First-principles data

NbVN (P4/nmm) was studied in DFT-PBEsol, where its ρλ figure of merit for basal-plane transport equals 7.541 10⁻¹⁶ Ω m², its product of resistivity and electron mean free path along the c direction equals 15.09 10⁻¹⁶ Ω m², its VRH Poisson's ratio equals 0.263, its longitudinal wave velocity of the polycrystalline aggregate equals 8.058 km s⁻¹, its polycrystalline transverse sound velocity equals 4.568 km s⁻¹ and its Debye temperature Θ$_{D}$ from the average sound velocity equals 671.6 K. Within DFT-PBEsol, AlZr (P4/nmm) is found to have a ρλ figure of merit for basal-plane transport of 7.558 10⁻¹⁶ Ω m² and a product of resistivity and electron mean free path along the c direction of 19.99 10⁻¹⁶ Ω m². V3PdCu (I4mm) was studied in DFT-PBEsol, where its ρλ figure of merit for basal-plane transport equals 9.515 10⁻¹⁶ Ω m², its product of resistivity and electron mean free path along the c direction equals 23.93 10⁻¹⁶ Ω m², its VRH Poisson's ratio equals 0.365, its longitudinal wave velocity of the polycrystalline aggregate equals 5.808 km s⁻¹, its polycrystalline transverse sound velocity equals 2.679 km s⁻¹ and its Debye temperature Θ$_{D}$ from the average sound velocity equals 382.7 K. LaTiPd$_{2}$ (P4/mmm) was studied in DFT-PBEsol, where its ρλ figure of merit for basal-plane transport equals 8.404 10⁻¹⁶ Ω m² and its product of resistivity and electron mean free path along the c direction equals 18.00 10⁻¹⁶ Ω m². Y$_{3}$Pd$_{2}$Al (P4/mmm) was studied in DFT-PBEsol, where its ρλ figure of merit for basal-plane transport equals 13.34 10⁻¹⁶ Ω m², its product of resistivity and electron mean free path along the c direction equals 14.75 10⁻¹⁶ Ω m², its VRH Poisson's ratio equals 0.323, its longitudinal wave velocity of the polycrystalline aggregate equals 4.457 km s⁻¹, its polycrystalline transverse sound velocity equals 2.277 km s⁻¹ and its Debye temperature Θ$_{D}$ from the average sound velocity equals 273.1 K. TaRu$_{3}$ (I4/mmm) (with the lattice vectors of WRu$_{3}$) was studied in DFT-PBEsol, where its ρλ figure of merit for basal-plane transport equals 5.618 10⁻¹⁶ Ω m² and its product of resistivity and electron mean free path along the c direction equals 5.567 10⁻¹⁶ Ω m². Within SOGGA, TaPtAl (I4mm) is found to have a ρλ figure of merit for basal-plane transport of 17.83 10⁻¹⁶ Ω m² and a product of resistivity and electron mean free path along the c direction of 30.34 10⁻¹⁶ Ω m². Within DFT-PBEsol, La$_{2}$RhPd (P4/mmm) is found to have a ρλ figure of merit for basal-plane transport of 12.01 10⁻¹⁶ Ω m², a product of resistivity and electron mean free path along the c direction of 15.11 10⁻¹⁶ Ω m², a VRH Poisson's ratio of 0.412, a longitudinal wave velocity of the polycrystalline aggregate of 3.477 km s⁻¹, a polycrystalline transverse sound velocity of 1.347 km s⁻¹ and a Debye temperature Θ$_{D}$ from the average sound velocity of 160.4 K. ScPd$_{2}$Mg$_{2}$ (P-3m1) was studied in DFT-PBEsol, where its ρλ figure of merit for basal-plane transport equals 12.68 10⁻¹⁶ Ω m², its product of resistivity and electron mean free path along the c direction equals 10.46 10⁻¹⁶ Ω m², its VRH Poisson's ratio equals 0.327, its longitudinal wave velocity of the polycrystalline aggregate equals 4.869 km s⁻¹, its polycrystalline transverse sound velocity equals 2.470 km s⁻¹ and its Debye temperature Θ$_{D}$ from the average sound velocity equals 308.1 K. Pt$_{3}$Cu (P4/mmm) was studied in DFT-PBEsol, where its ρλ figure of merit for basal-plane transport equals 4.555 10⁻¹⁶ Ω m² and its product of resistivity and electron mean free path along the c direction equals 5.899 10⁻¹⁶ Ω m². YScSe$_{2}$ (P4/mmm) was studied in DFT-r2SCAN, where its ρλ figure of merit for basal-plane transport equals 10.06 10⁻¹⁶ Ω m² and its product of resistivity and electron mean free path along the c direction equals 10.10 10⁻¹⁶ Ω m². Ti$_{2}$TaLi (P4/mmm) (with the lattice vectors of Ti$_{2}$TaZn) was studied in DFT-r2SCAN, where its ρλ figure of merit for basal-plane transport equals 7.522 10⁻¹⁶ Ω m² and its product of resistivity and electron mean free path along the c direction equals 13.27 10⁻¹⁶ Ω m². Within DFT-PBEsol, Si$_{2}$CGe (P3m1) is found to have a ρλ figure of merit for basal-plane transport of 15.21 10⁻¹⁶ Ω m² and a product of resistivity and electron mean free path along the c direction of 43.42 10⁻¹⁶ Ω m². Within DFT-PBEsol, NbRu3Si2 (P4/mmm) is found to have a ρλ figure of merit for basal-plane transport of 6.718 10⁻¹⁶ Ω m², a product of resistivity and electron mean free path along the c direction of 35.85 10⁻¹⁶ Ω m², a VRH Poisson's ratio of 0.334, a longitudinal wave velocity of the polycrystalline aggregate of 6.550 km s⁻¹, a polycrystalline transverse sound velocity of 3.269 km s⁻¹ and a Debye temperature Θ$_{D}$ from the average sound velocity of 460.7 K. Within DFT-r2SCAN, WP (I41md) is found to have a ρλ figure of merit for basal-plane transport of 11.12 10⁻¹⁶ Ω m² and a product of resistivity and electron mean free path along the c direction of 9.383 10⁻¹⁶ Ω m². Within SOGGA, PtPd (I41/amd) is found to have a ρλ figure of merit for basal-plane transport of 4.166 10⁻¹⁶ Ω m², a product of resistivity and electron mean free path along the c direction of 4.789 10⁻¹⁶ Ω m² and an energy relative to the CuPt-type phase of 14.29 meV/atom.